Calculated properties

Within mBEEF, Cu substituting for Fe in KFeAs [P4/nmm] (1 in 8) (remark: doubtful) is found to have a total magnetization of the cell of 13.14 μ_B and a maximum site-projected spin moment of 2.267 μ_B.

Pb<sub>7</sub>S<sub>2</sub>Se<sub>2</sub>Te<sub>3</sub> (110) [P-1, No. 2] (8.5-Å-thick slab) was studied in PBEsol, where its ionization energy equals 4.74 eV.

Within LAK, ordered Al<sub>1.25</sub>Ga<sub>0.75</sub>GeO<sub>5</sub> [P1, No. 1] (remark: doubtful: it includes the strain energy of another functional's geometry) is found to have a formation energy per atom of -2.54 eV/atom.

Nb<sub>2</sub>MoCo [Fm-3m, No. 225] was studied in PBEsol, where its B<sub>0</sub> equals 217 GPa.

Pd<sub>Cu</sub> (q = 0) in Sr<sub>2</sub>PdCuAs<sub>2</sub> [P-6m2, No. 187] (24-site supercell, all Δμ = 0 relative to the elemental phases) was studied in PET-MAD-S 1.6 (machine-learned potential), where its formation energy E<sub>f</sub> equals -0.33 eV.

The (11-20) surface of Ca3STe2 [P-3m1] (8.6 Å film) was studied in BLYP, where its calculated E<sub>g</sub> equals 1.88 eV.

Within PET-OMAD-S+D3(BJ) (machine-learned potential), Cs2CaZn2Se3S [Cm] is found to have a volume of 26.2 Å3/atom.

Within r²SCAN, V<sub>Ti</sub> (q = 0) in Ti<sub>2</sub>TaZn<sub>6</sub> [P6/mmm, No. 191] (27-site supercell, all Δμ = 0 relative to the elemental phases) is found to have a formation energy E<sub>f</sub> of 2.15 eV.

Within HSE06, AgAl<sub>5</sub> (10-10) [P-3m1, No. 164] (12.4-Å-thick slab) is found to have a calculated E<sub>g</sub> of 0.00 eV.

The (010) surface of In5N2AsSb2 [Cm] (4.0 Å film) was studied in r²SCAN+SOC, where its CBM depth below vacuum equals 3.58 eV.

TmSeO<sub>3</sub>Cl (010) [Pnma, No. 62] (6.9-Å-thick slab) was studied in HISS, where its CBM depth below vacuum equals 3.42 eV.

Ga<sub>Hg</sub> in ordered Mg<sub>0.5</sub>Cd<sub>0.25</sub>Hg<sub>0.25</sub>Se [I-42m, No. 121] (substitution level 1/4) was studied in r²SCAN+rVV10, where its substitutional energy equals 0.15 eV.

LaIrRhAs<sub>2</sub> [P4/nmm, No. 129] was studied in vdW-DF-cx, where its N(E) within ~0.2 eV of E<sub>F</sub> equals 0.704 states/eV per atom.

The (100) surface of Sr6InAl [I4/mmm] (11.4 Å film) was studied in PBEsol, where its work function equals 2.72 eV.

Pt<sub>Al</sub> (next to 2 Co and 6 Ru) in Ru<sub>2</sub>CoAl<sub>3</sub> [Fmmm, No. 69] (substitution level 1/12) was studied in r²SCAN+rVV10+SOC, where its N(E) within ~0.4 eV of E<sub>F</sub> equals 0.522 states/eV per atom.

A two-dimensional (2D) nanosheet of SnGe<sub>5</sub>S<sub>6</sub> was studied in PBEsol, where its E<sub>mix</sub> (reference: GeS and SnS sheets of the same type) equals 4.715 meV atom⁻¹.

Within PBEsol, Hf<sub>Sc</sub> (next to 5 Br and 1 Co) in Sc<sub>7</sub>CoBr<sub>12</sub> [R-3, No. 148] (doped with 14.3% hafnium) is found to have a total magnetization of the cell of 1 μ_B and a maximum site-projected spin moment of 0.409 μ_B.

NiPt<sub>2</sub>AgCu<sub>4</sub> [Pmm2, No. 25] was studied in SevenNet-l3i5 (machine-learned potential), where its formation energy per atom equals -0.04 eV/atom.

Within PBEsol, BaSrZnSeO<sub>6</sub> [F-43m, No. 216] is found to have a formation energy per atom of -1.84 eV/atom.

Within GW (G0W0 from r²SCAN), a two-dimensional (2D) nanosheet of ordered HfS<sub>1.5</sub>Se<sub>0.5</sub> [Pm, No. 6] (3 ML) is found to have a calculated E<sub>g</sub> of 1.95 eV.

Within PBEsol, Zr<sub>5</sub>Cu<sub>2</sub>Al [I4/mmm, No. 139] is found to have a formation energy per atom of -0.22 eV/atom.

Within TM, As<sub>Se</sub> (site 1 of 2) in BPSe<sub>4</sub> [P222, No. 16] (substitution level 1/32) (remark: doubtful: it includes the strain energy of another functional's geometry) is found to have a substitutional energy of 0.96 eV.

Within r²SCAN+SOC, K2BaTa3O9 [P-3m1] is found to have a N(E) within ~0.4 eV of E<sub>F</sub> of 0.147 states/eV per atom.

Within PBEsol, a (001) film of Co2Pt (about 11 Å thick) is found to have a N(E) within ~0.2 eV of E<sub>F</sub> of 1.262 states/eV per atom and a maximum site-projected spin moment of 1.986 μ_B.

Within TASK, the (11-20) surface of Sr2TeBr2 [P-3m1] (7.1 Å film) is found to have a CBM depth below vacuum of 0.57 eV.

Within MACE-MPA-0 (machine-learned potential), ScMoB2 [Amm2] is found to have a Hill-averaged shear modulus G<sub>H</sub> of 119.9 GPa, a polycrystalline Young's modulus (Hill) of 300.2 GPa, a Poisson's ratio (Voigt–Reuss–Hill average) of 0.251, a longitudinal sound speed in the polycrystalline material of 7.865 km s⁻¹, an aggregate shear-wave velocity V<sub>S</sub> of 4.533 km s⁻¹ and a Θ<sub>D</sub> (elastic) of 662.7 K.

V<sub>Pd</sub> (q = 0) (site 5 of 5) in MgSc<sub>3</sub>Pd<sub>12</sub> [P4/mmm, No. 123] (32-atom simulation cell) was studied in r²SCAN+D3(BJ), where its N(E) within ~0.4 eV of E<sub>F</sub> equals 0.645 states/eV per atom.

Cu<sub>2</sub>Al<sub>3</sub> [P-3m1, No. 164] was studied in HSE06, where its N(E) within ~0.4 eV of E<sub>F</sub> equals 0.211 states/eV per atom.

Within SevenNet-l3i5 (machine-learned potential), tetragonal palladium(II) fluoride (001) (5.2-Å-thick slab) is found to have a surface energy γ of 0.52 J/m2.

Within HISS, Ti<sub>2</sub>HgBr<sub>4</sub> (010) [C2/m, No. 12] (5.2-Å-thick slab) (remark: doubtful: it includes the strain energy of another functional's geometry) is found to have a surface energy γ of 0.08 J/m2.

Bi substituting for Sn in Ba2ZrSnO6 [Fm-3m] (1 in 4) was studied in r²SCAN+rVV10 (remark: doubtful), where its total magnetization of the cell equals 0.407 μ_B and its maximum site-projected spin moment equals 0.077 μ_B.

Mg5S3TeSe [Imm2] was studied in LDA (remark: doubtful), where its average electron effective mass equals 0.27 m_0.